amorphous Al2O3 with 7.2 F atoms/nm², Al atom (bonded to 2 C, and to F of the surface) of intact adsorbed AlMe3, coverage 0.90 per nm²
functional: HSE06 ΔSCF on r2SCAN+rVV10 geometries
remark: not checked against measurements; one small patch, and a learned potential made the glass; the surface is metastable, as it has a lower form; partly dissociated, with a bond stretched by over 18%; at best metastable, as a reacted form is lower; a bond of the surface opens
Al 2p3/2 core-level shift vs. Al bonded to 3 C in gas-phase Al(CH3)3: 1.39 eV